First-principles data

Hf3 O4 [P6_3/m] by the learned potential PET-MAD, at its own relaxed structure and not DFT's => volume in a learned potential, at its own relaxed structure 14.35 Å³ per atom, formation energy in a learned potential, at its own relaxed structures -2.664 eV per atom, energy above rivals in a learned potential, at its own relaxed structures 611 meV per atom
Cr1 O5 Th1 [Pbcn], spin-restricted by r2SCAN+rVV10 => energy of formation -2.8 eV/atom